Compound & Case & Functional & Remark & Result \\
\hline
Si vacancy with added 4 H near the interface of HfO2/SiO2 on Si(001) & 3.0 Å into the Si from interface 1, the upper (001) face of Si against SiO2 & r²SCAN & one site in one model; not checked against measurements & binding energy relative to 4 atomic H (positive if bound), E$_F$ = E$_{VBM}$ + E$_g$ of Si 12.08 eV \\
V_SiH_4 complex near the SiO$_2$/Si$_{0.75}$Ge$_{0.25}$(110) interface with the Si$_{0.75}$Ge$_{0.25}$ strained to Si & 2.9 Å into the Si0.75Ge0.25 from interface 1 & HSE06 & one site in one model; includes a wider rearrangement of the stack; its rebonding leaves an atom further out short of a bond; not checked against measurements & binding energy of 4 H relative to free atoms (positive = bound), in charge state 0 before and after 10.59 eV; binding energy relative to 4 atomic H (positive if bound), E$_F$ = 0 at the Si$_{0.75}$Ge$_{0.25}$ VBM 10.59 eV; binding energy relative to 4 atomic H (positive if bound), Fermi level at the center of the Si$_{0.75}$Ge$_{0.25}$ bandgap 10.59 eV \\